{"compound": "IrO2", "space_group": "P42/mnm", "system": "C trapped at a vacancy of Ir, C next to 3 O", "method": "r²SCAN", "remark": "not checked against measurements", "binding energy of interstitial carbon to the vacancy excluding ZPE (positive for attraction) [eV]": 5.37, "ZPE-corrected binding energy of interstitial carbon to the vacancy (positive for attraction) [eV]": 5.34}